Simulation summary

Sc₂InGaAl₂N₆ [C2, #5] was studied in LDA (remark: doubtful), where its hole effective mass m_h* harmonically averaged over directions equals 0.729 m0.
Within PBE, CoAuGe₂ [Pmn2₁, #31] is found to have an average DOS within approximately ±0.2 eV of the Fermi level of 0.429 states/eV per atom.